r²SCAN on r²SCAN+rVV10 geometries run on amorphous Zr2Al2O7, reaction Zr-O + H2O → Zr-OH + H-O of one molecule with one Zr-O bond, at one 1.97 Å bond picked for a low product, with the attacked Zr bonded to 6 O, and the leaving O to 3 Zr at angles of 104° and 146° to the bond (remark: the same calculation in r2SCAN+rVV10 missed its lab check on reaction energies; a learned potential made the glass; other bonds change too; the search is unsure in glasses with a metal; the molecule splits at another bond first; the attacked bond doesn't fully break) finished: reaction energy (from the free gas and the empty glass, negative if favourable) = -0.70 eV
DFT-r2SCAN run on amorphous InGaZnO4, Ga atom (bonded to 4 O; 3.90 Å from the defect) at interstitial H (charge -1; as H on metal; nearest metals Ga at 1.6 Å, Zn at 2.0 Å, Ga at 2.8 Å, In at 3.0 Å and Ga at 3.3 Å) (remark: such values missed their lab check; a learned potential made the glass; usually not the lowest form at this charge; includes a lasting rearrangement of the glass) finished: quadrupole coupling C_Q of ⁷¹Ga = -11.0 MHz, field-gradient asymmetry η = 0.32
ωB97M-V/SMD//B3LYP-D4 run on aqueous Si–O cleavage intermediate of Si(OSiH3)(OH)2-OSiH3 (cluster model for SiO2) with H2PO4⁻ as the attacking species, 3 further explicit waters, etchant at 1 mol/L, associative path; at this point: adduct finished: Si-O Wiberg bond order (bond to the leaving group) = 0.66, intrinsic atomic orbital charge on the central Si = 1.86 e, intrinsic atomic orbital charge on the leaving O = -1.02 e
TASK on r²SCAN geometries run on 3C-SiC (F-43m) with Ga on 3.12% of the Si sites (1.5×10²¹ cm⁻³), periodic array of neutral dopants, at the undoped r2SCAN lattice, no spin-orbit coupling (remark: not checked against measurements) finished: dopant scattering potential for holes (rms matrix element times cell volume, between states 0.72 Å⁻¹ apart and 0.16 eV from the band edge) = 43 eV Å³
scalar-relativistic MP2 run on an isolated pair of neutral Cl and Kr atoms, lowest electronic state found, head-on collision, by centre-of-mass energy (remark: not checked against measurements) finished: distance of closest approach (at 1000 eV) = 0.531 Å
HISS run on a Ga dangling bond (backed by three As) near the interface of Al2O3 on In0.5Ga0.5As(110), 1.1 Å into the In0.5Ga0.5As from interface 1, the upper (110) face of In0.5Ga0.5As against Al2O3 (remark: one site in one model; one charge is only metastable; the same calculation in HSE06 failed its lab check on Si and SiC) finished: transition level above valence band of In0.5Ga0.5As (+1/0) = 1.18 eV
harmonic transition-state theory on optB88-vdW//rev-vdW-DF2 run on reaction Ru(CH3NC(CH3)NCH2)* → Ru* + CH3NC(CH3)NCH2* on Ru/Si-terminated CsCl-type RuSi(110) (remark: the same calculation in rev-vdW-DF2 missed its lab check on barriers; the saddle is mainly another motion than the bond's breaking) finished: log10 of the forward rate constant in s⁻¹ (200 °C) = -0.5, log10 of the forward rate constant in s⁻¹ (300 °C) = 2.1, log10 of the forward rate constant in s⁻¹ (400 °C) = 3.9, log10 of the backward rate constant in s⁻¹ (300 °C, per site at unit coverages) = 5.9
DFT-r2SCAN run on wurtzite AlN with B on 16.7% of the cation sites, (0001) film at 0% biaxial strain, one quasi-random Al40B8N48 cell (remark: not checked against measurements) finished: static permittivity perpendicular to c (at fixed strain) = 8.73, static permittivity along c (at fixed strain) = 10.12